{"formula": "Nb3Co2NiSi3", "sg": "#156", "xc": "LDA", "remark": "doubtful: it includes the strain energy of another functional's geometry", "enthalpy of formation [eV/atom]": -0.3}
{"formula": "Mn2CrSnS6", "sg": "R3", "xc": "HSE06", "remark": "doubtful: it includes the strain energy of another functional's geometry", "enthalpy of formation [eV/atom]": -0.7}
{"formula": "Sn3O4", "sg": "Pbam", "xc": "PBEsol", "enthalpy of formation [eV/atom]": -1.5}
{"formula": "Sr2PtNiO6", "sg": "#148", "xc": "LDA", "remark": "doubtful: it includes the strain energy of another functional's geometry", "enthalpy of formation [eV/atom]": -1.9}
{"formula": "ZrPt2SSe5", "sg": "#156", "xc": "LDA", "remark": "doubtful: it includes the strain energy of another functional's geometry", "enthalpy of formation [eV/atom]": -0.7}
{"formula": "Sc5PdZn4", "sg": "#123", "xc": "PBEsol", "enthalpy of formation [eV/atom]": -0.5}
{"formula": "ordered Sn0.625Si0.375", "sg": "#115", "xc": "MACE-MPA-0 (machine-learned potential)", "enthalpy of formation [eV/atom]": 0.1}
{"formula": "FeV2S6", "sg": "#12", "xc": "HSE06+D3(BJ)", "remark": "doubtful: it includes the strain energy of another functional's geometry", "enthalpy of formation [eV/atom]": -0.8}